stannite Cu2CdSnS4 (I-42m), at 1.5 GPa
functional: revPBE0
calculated smallest valence-to-conduction band gap at the same k-point: 1.952 eV
experiment: Cu2CdSnS4 (stannite, I-42m) at ambient pressure: band gap = 1.24 eV (300 K, direct, average or recommended value)